Calculated properties

According to HSE06 ΔSCF on r²SCAN geometries, a Zn atom (with a share of the trapped electrons; neighbours O at 1.99, 2.00 and 2.11 Å; nearest metal Ga at 2.37 Å; 1.74 Å from the defect) at an O vacancy holding one H (charge -1; as H on metal; the missing O was bonded to 2 Ga and 1 Zn; nearest metals Ga at 1.6 Å, Zn at 1.7 Å, Ga at 1.9 Å, Ga at 2.9 Å and Zn at 3.4 Å) in amorphous indium gallium zinc oxide with an atomic ratio of In:Ga:Zn = 1:3:2 (remark: not checked against measurements; a learned potential made the glass; it may ionize in a larger cell; metals trap two of the electrons, and in HSE06 such forms are almost never as stable as charge +1; without the cell's charged background, about 0.2 eV higher per unit of positive charge) has a XPS chemical shift ΔE$_b$ of the Zn 2p level relative to its mean in the defect-free film of -0.52 eV.
According to RPBE, diffusion of a vacant Ta site along the (11$\bar{2}$2) twin boundary in TaN of WC type (remark: not checked against measurements; the defect probably lies lower away from the boundary) has an E$_m$ along [1$\bar{1}$00] of 1.73 eV, an E$_m$ along [11$\bar{2}$$\bar{3}$] of 1.57 eV, a lowest-direction migration energy relative to bulk of -0.14 eV and a migration barrier in the easiest direction minus the bulk's, plus the segregation energy of -1.41 eV.
At the HSE06 level, Ge on Si's site next to a vacancy of N in β-Si3N4 (P63/m) (in its lowest form at each charge) (remark: not checked against measurements) shows a ΔE^f (q = +1, E$_F$ = E$_v$, hydrostatic, ΔV/V$_0$ = -1.5%) of 37 meV, a ΔE^f (q = +1, E$_F$ = E$_v$, hydrostatic, ΔV/V$_0$ = +1.5%) of -51 meV, a formation energy at -2% (001) biaxial strain relative to the unstrained crystal, charge state +1, Fermi level at the valence band maximum of 302 meV, a formation energy at +2% (001) biaxial strain relative to the unstrained crystal, charge state +1, Fermi level at the valence band maximum of -464 meV, a strain-induced shift in formation energy for the lowest-energy defect orientation, uniaxial stress along [100], -1% strain, q = +1, E$_F$ = E$_{VBM}$ of -45 meV and a strain-induced shift in formation energy for the lowest-energy defect orientation, uniaxial stress along [100], +1% strain, q = +1, E$_F$ = E$_{VBM}$ of -122 meV.
According to r2SCAN, O in an interstitial position in GaN (charge -2, C3v symmetry, further mode above the host's phonon bands: the 2nd highest of 2, largest on an N with 4 Ga as neighbours) has an ω$_{harm}$ of 852 cm^-1.
At the BEEF-vdW on rescaled rev-vdW-DF2 geometries level, P in-diffusion at Si-terminated TaSi$_2$(10$\bar{1}$2) (1.0 P atoms/nm², from its most stable site up to 2.15 Å deep to that 2.15 to 4.3 Å deep) (remark: not checked against measurements; a host atom moved far off its site; metastable, as a structure with a displaced host atom lies over 1 eV lower; a lower route may have been missed; the saddle leads to a state with a displaced host atom; not the effective barrier, as the route passes a lower minimum that would trap the atom) shows a transition-state energy relative to the initial state, excluding zero-point energy of 1.25 eV.
At the HISS level, a regular Ge-Ge bond plus H near the nitrided-GeO$_2$-on-Ge(001) interface (1.1 Å into the Ge from interface 2) (remark: one site in one model; the passivant doesn't stay bonded at the defect; not checked against measurements) shows an E$_b$ vs. free H atom (E$_F$ = E$_V$ of Ge, positive if bound) of 2.64 eV and an energy required to remove H as a free atom with E$_F$ at the center of the Ge bandgap of 2.17 eV.
According to ωB97M-V//ωB97X-D3(BJ), the gas-phase abstraction Ru(CH3)Cp(CO)2 + O → Ru(CH2)Cp(CO)2 + OH (remark: this method missed its lab check on transition metals' reaction enthalpies) has a reaction enthalpy ΔH$_r$ (298 K) of -13.9 kJ mol⁻¹, a Δ$_r$G(100 °C, 1 bar) of -28.4 kJ mol⁻¹, a Δ$_r$G(200 °C, 1 bar) of -32.5 kJ mol⁻¹, a Δ$_r$G(300 °C, 1 bar) of -36.7 kJ mol⁻¹ and a Δ$_r$G(400 °C, 1 bar) of -41.0 kJ mol⁻¹.
At the RPBE on r²SCAN geometries level, interstitial Ta in amorphous W$_{50}$Si$_{20}$N$_{30}$ (relaxed from the largest voids, mean over sites) (remark: not checked against measurements; a learned potential made the glass; an estimate, as the glass settled further at some sites) shows an insertion energy relative to bulk Ta of -0.78 eV.
At the ωB97M-V//ωB97X-D3(BJ) level, the gas-phase abstraction step [Ru(cymene)(chd)] + CH$_3$ → [Ru(cyclo[C(CH(CH$_3$)$_2$)CHCHC(CH$_2$)CHCH])(chd)] + CH$_4$ (chd: 1,3-cyclohexadiene, cymene: p-cymene) (remark: this method missed its lab check on transition metals' reaction enthalpies) shows a reaction enthalpy ΔH$_r$ (298 K) of -53.9 kJ mol⁻¹, a Δ$_r$G(100 °C, 1 bar) of -51.2 kJ mol⁻¹, a Δ$_r$G(200 °C, 1 bar) of -50.3 kJ mol⁻¹, a Δ$_r$G(300 °C, 1 bar) of -49.3 kJ mol⁻¹ and a Δ$_r$G(400 °C, 1 bar) of -48.2 kJ mol⁻¹.
At the HSE06 on r²SCAN geometries level, an O atom (bonded to 3 In and 1 Zn; 2.65 Å from the defect) at an O vacancy holding one H (charge -1; as H on metal; the missing O was bonded to 3 In and 1 Ga; nearest metals In at 2.2 Å, In at 2.6 Å, Ga at 2.7 Å, In at 2.8 Å and In at 3.3 Å) in amorphous indium gallium zinc oxide with an atomic ratio of In:Ga:Zn = 5:1:6 (remark: such values missed their lab check; a learned potential made the glass; it may ionize in a larger cell; metals trap two of the electrons, and in HSE06 such forms are almost never as stable as charge +1) shows a ¹⁷O NMR quadrupolar coupling parameter C_Q of 1.20 MHz.
According to RPBE-D3//r²SCAN+rVV10, SiH3(NMe2) adsorbed on α-cristobalite SiO2(101) with 4.9 OCH3 per nm² (coverage 0.61 per nm², intact) (remark: not checked against measurements; at best metastable, as a reacted form is lower in r2SCAN+rVV10) has an adsorption energy, defined as E(adsorbate/surface) − E(surface) − E(free adsorbate) of -0.36 eV.
At the binary-encounter-Bethe (BEB) theory on G0W0 levels//ωB97X-D3(BJ) level, gaseous WCl4Br (name: bromotetrachlorotungsten) (remark: not checked against measurements) shows an electron-impact TICS at 10 eV of 0.102 Å², an electron-impact TICS at 12 eV of 0.669 Å², an electron-impact TICS at 15 eV of 3.63 Å², an electron-impact TICS at 20 eV of 9.49 Å², an electron-impact TICS at 30 eV of 16.7 Å² and an electron-impact TICS at 50 eV of 22.0 Å².
At the r²SCAN with semicore states level, an O atom (bonded to 2 Ga at 1.76 to 1.78 Å) in amorphous Ga2O3 (defect-free, quenched sample 5) (remark: such values missed their lab check; a learned potential made the glass) shows a ¹⁷O NMR quadrupolar coupling parameter C_Q of -6.28 MHz.
At the PBEsol (partly with r²SCAN force constants) + T-matrix level, a Sc-for-Hf substitution in m-HfO$_2$ (charge -1) (remark: not checked against measurements; the defect's scattering is probably a little low; a charged defect's resonance can depend on the cell's size; the host's anharmonic force constants fit less well than usual) shows a lowest phonon scattering resonance frequency (sharp or broad) from phase-shift analysis of 4.3 THz.
At the PBEsol ΔSCF on r²SCAN+rVV10 geometries level, a surface Cu atom (bonded to 8 Cu, and to P of the adsorbate; 0.1 Å above the adsorbate-free surface's top heavy atom) beside intact adsorbed PH3 on Cu(100) (clean surface) (coverage 0.99 per nm²) (remark: its lab check passed, but had no case like this) shows a binding energy of the Cu 2p3/2 photoemission line (zero at the Fermi level, calibrated using one measured line) of 933.03 eV and a Cu 2p3/2 core-level shift with respect to the substrate line of 0.22 eV.
At the optB88-vdW on rev-vdW-DF2 geometries level, an ordered monolayer of the thiol C11H24S (R-SH → RS* + ½ H2, R = undecyl) on unmodified nickel (111) (4.81 molecules per nm², 1 per cell) (remark: not checked against measurements; uncertain by about 0.2 μB) shows a change in spin moment of the ferromagnetic slab upon adsorption of -0.4 μB per molecule.
According to r2SCAN, a Ta-for-vanadium substitution in V$_2$N (#162) (remark: not checked against measurements) has a defect formation energy of dissolved Ta, chemical potentials fixed by bulk Ta and bulk V of 0.48 eV.
At the HSE06 level, vanadium (V, which isn't a vacancy) on Zr's site in monoclinic ZrO2 (P21/c) (net spin 2 μB at charge -1 and 3 μB at charge -2) shows a (-/2-) level relative to the valence band maximum of 4.48 eV and a (-/2-) level's depth below the conduction band minimum of 0.81 eV.
According to PBEsol, a kink in the B step (close-packed, with a triangular microfacet) on the (111) surface of Al (Fm-3m) (unreconstructed, from the vicinal (13 15 7) surface with kinks 9.9 Å apart and terraces 8.2 Å wide, mean over the Al atoms with 11 neighbours within 3.41 Å) has an atomic shift from the bulk-truncated position perpendicular to the vicinal plane (positive toward the vacuum) of 0.08 Å and an average relative bond-length change Δd/d$_{bulk}$ of 0.2 %.
According to r²SCAN+rVV10, the reaction Si-H + CH3OH → Si-OCH3 + H2 of one molecule with one Si-H bond in amorphous SiC:H with a hydrogen content of 42 at.% (simulation cell Si$_{40}$C$_{44}$H$_{60}$) (at the bond with the lowest transition state found) (remark: barely checked against measurements; the glass is a bond-switching model; probably about 0.2 eV too low, to judge by coupled cluster on molecules) has an activation energy relative to the molecule's lowest-energy state next to the bond of 1.52 eV.
According to HSE06, an Ir-for-Mg substitution in ordered Mg$_{0.125}$Zn$_{0.875}$Se (#216) (an ordered alloy) has a no-phonon line energy for electron trapping by the defect in charge state +1 of 1.71 eV, a structural relaxation energy after a defect of charge +1 captures an electron of 0.37 eV, an average phonon energy for electron capture in charge state +1 of 25 meV, a lower limit of the Huang-Rhys parameter for electron capture at q = +1 of 15.0, a classical barrier for nonradiative electron capture in the +1 charge state of 1.22 eV and a photoluminescence peak energy for radiative recombination of a conduction-band electron with the defect in charge state +1 of 1.34 eV.
According to HSE06 on r²SCAN+rVV10 geometries, ZrO$_2$ + 3.12 at.% Sr + 3.12 at.% W (cation basis), orthorhombic Pbca, antipolar (stress-free, one quasi-random Zr30SrWO64 cell) (remark: not checked against measurements) has an energy relative to the polar orthorhombic Pca2_1 phase of -7.5 meV per formula unit.
At the HISS level, a Si vacancy with added 2 H near the interface of nitrided SiO2 on 4H-SiC(11-20) (2.2 Å into the 4H-SiC from interface 1) (remark: one site in one model; the defect moves or rebonds away from this site; includes a wider rearrangement of the stack; a broken-symmetry spin state; not checked against measurements) shows a binding energy of 2 H relative to free atoms (positive = bound), in charge state 0 before and after of 8.11 eV and a binding energy (positive if bound) relative to 2 free H atoms (Fermi level at mid-gap of 4H-SiC) of 8.04 eV.
According to RPBE//rev-vdW-DF2, MeCp adsorbed on Si-terminated HfSi(210) (axes b < c < a) (remark: the same calculation in rev-vdW-DF2 missed its lab check) has an E$_{form}$ using CH$_4$ gas and H$_2$ gas as references of 6.65 eV.
According to r²SCAN+rVV10, the reaction C=C + HBr → C(Br)-CH of one molecule with one C=C bond in amorphous C$_{96}$H$_{54}$ (a-C:H, [H] = 36 at.%) (at one 1.32 Å bond picked as typical, with the attacked C bonded to 3 C, and the double bond's other C to 3 C at angles of 116° and 126° to the bond) (remark: this method missed its lab check on reaction energies; the glass is a bond-switching model) has an E(product) − E(empty glass) − E(free molecule) of 1.84 eV.
At the r²SCAN+rVV10 on rescaled r²SCAN geometries level, interstitial O in NbSi2 (P6222) (most stable site, O next to 2 Si, O taken from H2O with release of H2) (remark: not checked against measurements) shows an E$_{sol}$ (no ZPE) of 1.99 eV and a zero-point-corrected dissolution energy (zero-point term from r²SCAN) of 1.77 eV.
At the r2SCAN level, polar orthorhombic Hf$_{0.5}$Zr$_{0.5}$O$_2$ (space group 29) with cation-site Ho at 12.5% and compensating O vacancies on 3.12% of the O sublattice (stress-free, one quasi-random Hf14Zr14Ho4O62 cell, single domain, axis 1 the long one and 3 along the polarization as counted from fluorite) (remark: not checked against measurements; functionals disagree widely) shows a piezoelectric modulus d$_{33}$ of -0.6 pm/V and an effective piezoelectric coefficient d33,f of a clamped film along c of -1.29 pm/V.
According to HISS, Co on Ti's site in tetragonal SrTiO3 (I4/mcm) (net spin 4 μB at charge -1 and 3 μB at charge -2) (remark: depends on the cell's size; may include a distortion of the host itself; this method missed its lab check) has a (-/2-) level relative to the valence band maximum of 1.95 eV and a (-/2-) level's depth below the conduction band minimum of 2.11 eV.
At the r2SCAN level, Mg at the grain boundary of a Σ5 (001) twist bicrystal of fcc Rh (substituting for Rh, 2.77 solute atoms per nm²) shows a smallest distance between an magnesium atom and any rhodium atom of 2.77 Å, a Bader charge on the magnesium solute of 1.61 e and an increase in normal expansion over the pure, solute-free grain boundary of 0.03 Å.
According to r2SCAN, NiAl (#221) (in tension along [210], other stresses relaxed) (remark: past the first instability in r2SCAN) has a lateral strain ε$_{lat}$ parallel to [001] at 30% axial extension of -9.7 %, a lateral strain ε$_{lat}$ parallel to [001] at 32.5% axial extension of -9.9 %, a lateral strain ε$_{lat}$ parallel to [001] at 35% axial extension of -10.1 %, a lateral strain ε$_{lat}$ parallel to [001] at 37.5% axial extension of -10.2 %, a lateral strain ε$_{lat}$ parallel to [001] at 40% axial extension of -10.3 % and a lateral strain ε$_{lat}$ parallel to [001] at 42.5% axial extension of -10.3 %.
According to HSE06 on r²SCAN geometries, a Zn atom (bonded to 4 O and 1 H; to 5 O without the defect; 1.85 Å from the defect) at interstitial H (charge -1; as H on metal; nearest metals In at 1.8 Å, Zn at 1.9 Å, Ga at 2.3 Å, In at 2.6 Å and In at 3.5 Å) in amorphous indium gallium zinc oxide with an atomic ratio of In:Ga:Zn = 2:3:1 (remark: such values missed their lab check; a learned potential made the glass; usually not the lowest form at this charge; includes a lasting rearrangement of the glass) has a ⁶⁷Zn NMR quadrupolar coupling parameter C_Q of -19.3 MHz.
According to r²SCAN+rVV10, an isolated slab with 8 metal-atom layers built from bulk P42/nmc Hf$_{0.5}$Zr$_{0.5}$O$_2$ in the (100) orientation (indexed on a 3.6 × 3.6 × 5.2 Å cell, Hf and Zr in alternate planes, with 5 H2O taken up on each face per 37 Å² cell) (remark: not checked against measurements; it may have no barrier to the lower form; only metastable) has a (d_1,2 − d$_{bulk}$)/d$_{bulk}$ for cation planes numbered from the surface (mean over both sides of the slab) of -6.2 %, a (d_2,3 − d$_{bulk}$)/d$_{bulk}$ for cation planes numbered from the surface (mean over both sides of the slab) of 3.5 %, a (d_3,4 − d$_{bulk}$)/d$_{bulk}$ for cation planes numbered from the surface (mean over both sides of the slab) of -2.1 % and a (d_4,5 − d$_{bulk}$)/d$_{bulk}$ for cation planes numbered from the surface (mean over both sides of the slab) of 2.3 %.